| Compound | Space group | Functional | Remark | Formation energy referenced to the R-3m phases of La2AsSb and La2PSb [meV per atom] |
|---|---|---|---|---|
| monoclinic La6As2PSb3 | C2/m | DFT-LDA | doubtful: it includes the strain energy of another functional's geometry | 1.027 |